Computed values

r2SCAN meta-GGA predicts that Ba3Pd4Zn2In2 (P-3m1) has an interband ε2 (3 eV) of 7.9 and an interband ε2 (5 eV) of 2.5. r2SCAN meta-GGA predicts that RhPt2Ge (P4/mmm) has a calculated band gap with spin-orbit coupling of 0.00 eV. r2SCAN meta-GGA predicts that Ti2Co2Au (P4/mbm) has a resistivity times mean free path along worst axis of 21.1 ×10⁻¹⁶ Ω m². r²SCAN+rVV10 gives Sn2PbCl6 (P2_1/c) an electrons per atom (filled shells, Cl 3p) of 5.4 and a band centre from the valence band top (filled shells, Cl 3p) of -2.22 eV.